Computed values

## Hf9In2Ga25 [C2/m, No. 12], close pair
hybrid DFT (HSE06) results
density of states within about 0.4 eV of the Fermi level: 0.219 states/eV per atom

## Sc3Pd2Zn7 [C2/m, No. 12]
r2SCAN+rVV10 results
density of states within about 0.4 eV of the Fermi level: 0.684 states/eV per atom